Simulation summary

When the reaction Si-Si + H2 → Si-H + H-Si of one molecule with one Si-Si bond in hydrogenated amorphous silicon, with 10% H (modelled as H12Si108) (at one 2.34 Å bond picked for a low transition state, with the attacked Si bonded to 4 Si, and the leaving Si to 4 Si at angles of 93°, 104° and 139° to the bond) is calculated with transition-state theory on r2SCAN+rVV10 (remark: not checked against measurements; a learned potential made the glass; other bonds change too; some cells of the glass have a lower form; may be several orders of magnitude too high; the highest of 3 saddles; rough, as the saddle's unstable mode wasn't resolved; no tunnelling or back reaction), the log10 of the rate per bond in s⁻¹ (in equilibrium with the gas at 1 bar, 25 °C) is -7.6.

When the reaction Si-N + H2O → Si-OH + H-N of one molecule with one Si-N bond in non-crystalline Hf₂Si₂O₅N₂ (one representative bond, length 1.69 Å, reacting Si center with 2 O and 2 N neighbors, departing N with 3 Si at 120° and 151° relative to the bond) is calculated with transition-state theory on r2SCAN+rVV10 (remark: not checked against measurements; a learned potential made the glass; other bonds change too; the search is unsure in glasses with a metal; the attacked bond doesn't fully break; no tunnelling or back reaction), the log10 of the rate per bond in s⁻¹ (in equilibrium with the gas at 1 bar, 400 °C) is -9.7 and the log10 of the rate per bond in s⁻¹ (in equilibrium with the gas at 1 bar, 900 °C) is -1.8.

We ran transition-state theory on r2SCAN+rVV10 on the reaction Al-O + H2O → Al-OH + H-O of one molecule with one Al-O bond in amorphous Al2O3 (at one 1.83 Å bond picked for a low transition state and for a low product, with the attacked Al bonded to 5 O, and the leaving O to 3 Al at angles of 118° and 148° to the bond) (remark: not checked against measurements; a learned potential made the glass; other bonds change too; the search is unsure in glasses with a metal; includes a lasting rearrangement of the glass; no tunnelling or back reaction) and found that its log10 of the rate per bond in s⁻¹ (in equilibrium with the gas at 1 bar, 400 °C) is 10.9 and its log10 of the rate per bond in s⁻¹ (in equilibrium with the gas at 1 bar, 900 °C) is 8.2.

We ran transition-state theory on r2SCAN+rVV10 on the reaction P-O + H2O → P-OH + H-O of one molecule with one P-O bond in borophosphosilicate glass (BPSG) with 3 B and 2 P atoms per 14 Si atoms (Si₂₈B₆P₄O₇₅ cell) (one representative 1.56 Å P–O bond in a 147° P–O–Si linkage, with 4 O ligands on the attacked P and 1 P and 1 Si on the leaving O) (remark: not checked against measurements; the glass is a bond-switching model; other bonds change too; the highest of 2 saddles; the H passes by way of another atom; a higher saddle may lie on the way; no tunnelling or back reaction) and found that its log10 of the rate per bond in s⁻¹ (in equilibrium with the gas at 1 bar, 400 °C) is -3.1 and its log10 of the rate per bond in s⁻¹ (in equilibrium with the gas at 1 bar, 900 °C) is 0.4.

When the reaction Si-O + HF → Si-F + H-O of one molecule with one Si-O bond in amorphous MgSiO3 (at one 1.61 Å bond picked as typical, with the attacked Si bonded to 4 O, and the leaving O to 2 Si and 1 Mg at angles of 126° and 130° to the bond) is calculated with transition-state theory on r2SCAN+rVV10 (remark: not checked against measurements; a learned potential made the glass; other bonds change too; the search is unsure in glasses with a metal; the attacked bond doesn't fully break; a higher saddle may lie on the way; no tunnelling or back reaction), the log10 of the rate per bond in s⁻¹ (in equilibrium with the gas at 1 bar, 400 °C) is -4.3 and the log10 of the rate per bond in s⁻¹ (in equilibrium with the gas at 1 bar, 900 °C) is -0.1.